According to DFT (PBEsol), the band of the symmetric C-H stretch of CH3 bonded to Si (3 modes per cell) at the reacting site before the step O-SiMe3* + ZnEt2 → O-ZnEt* + SiMe3Et (earlier: SiMe3(NMe2) binds at O-H and loses NMe2 as HNMe2) on SiO₂(101) (α-cristobalite, 4.9 single silanols/nm²) (cell area 1.6 nm²) has an average length of the stretching bonds of 1.104 Å.